Simulation summary

cubic BN, nitrogen-on-boron antisite, charge -1, spin 1/2, about Cs symmetry, nucleus: N with 1 N at 1.43 Å and 3 B at 1.54 to 1.61 Å, 2.87 Å from the atom with the most spin, mean of 2 alike by r²SCAN on HSE06 geometries (remark: in a test radical the isotropic part was over 25% off the all-electron value) => isotropic hyperfine parameter A_iso of ¹⁴N 6.46 MHz, axial part b of the ¹⁴N hyperfine interaction (A∥ = a_iso + 2b) 3.14 MHz
wurtzite GaN, complex formed by iron incorporated on the gallium sublattice and silicon incorporated on the gallium sublattice, charge +1, spin 5/2, about C1 symmetry, nucleus: N with 3 Ga at 1.94 to 1.96 Å and 1 Fe at 1.96 Å, 1.96 Å from the atom with the most spin by PBEsol on HSE06 geometries => isotropic hyperfine parameter A_iso of ¹⁴N 4.58 MHz, axial part b of the ¹⁴N hyperfine interaction (A∥ = a_iso + 2b) 0.95 MHz, ¹⁴N NQCC -0.73 MHz, site spin magnetisation (Voronoi-cell integration) 0.213 electrons
wurtzite AlN (P63mc), complex formed by oxygen incorporated on the nitrogen sublattice and silicon incorporated on the aluminum sublattice, charge +1, spin 1/2, about Cs symmetry, nucleus: N with 1 Si at 1.78 Å and 3 Al at 1.91 to 1.95 Å, 1.78 Å from the atom with the most spin by DD-PBE0 on HSE06 geometries (remark: this charge is never the stable one) => isotropic hyperfine parameter A_iso of ¹⁴N 28.9 MHz, axial part b of the ¹⁴N hyperfine interaction (A∥ = a_iso + 2b) 3.69 MHz, ¹⁴N NQCC 0.96 MHz, site spin magnetisation (Voronoi-cell integration) 0.079 electrons
β-Si3N4, complex formed by a silicon-on-nitrogen antisite and titanium incorporated on the silicon sublattice, charge +3, spin 1, on the N site with 3 Si at a mean 1.74 Å, about Cs symmetry, nucleus: N with 3 Si at 1.74 to 1.78 Å and 1 Ti at 2.59 Å, 2.59 Å from the atom with the most spin, mean of 2 alike by r²SCAN on HSE06 geometries (remark: in a test radical the isotropic part was over 25% off the all-electron value) => isotropic hyperfine parameter A_iso of ¹⁴N 3.25 MHz, axial part b of the ¹⁴N hyperfine interaction (A∥ = a_iso + 2b) 0.41 MHz